First-principles data

Q: What does DFT (PBEsol) give for monoclinic MoIrNi in No. 11?
A: The DOS within ~0.2 eV of E_F is 0.753 states/eV per atom, the Voigt–Reuss–Hill shear modulus is 127.4 GPa, the Young's modulus (Voigt–Reuss–Hill average) is 335.4 GPa, the VRH Poisson's ratio is 0.316, the polycrystalline P-wave velocity is 5.712 km s⁻¹ and the S-wave velocity of the polycrystalline material is 2.962 km s⁻¹.

Task: estimate the r²SCAN+rVV10 result for tetragonal Tl2Sc2Bi2S in No. 139.
Answer: crystal density 7.622 g/cm3, mean distance to the closest neighbouring atom 2.871 Å, cell length a 4.877 Å, lattice parameter c 17.38 Å and average distance from the Tl site to its 5 nearest neighbors 3.535 Å

Task: estimate the PET-OMat-S (machine-learned potential) result for tetragonal Co2AlCu in No. 99 (remark: without LO-TO splitting).
Answer: highest phonon wavenumber at q = 0 (without LO–TO splitting) 316 1/cm

Q: What does HSE12 give for orthorhombic WAu3 in No. 59 (uniaxial strain ε = -0.75% along [010])?
A: The mean atomic volume is 16.7 Å³/atom.